First-principles data

r²SCAN+rVV10 gives Sc2Pt2Ni2ZnIn (space group P-4m2) (remark: doubtful: the cell and its end members may not have kept one structure) a ScPtNiZn–ScPtNiIn mixing energy (I4̄m2 endmembers as reference) of 22.65 meV atom⁻¹.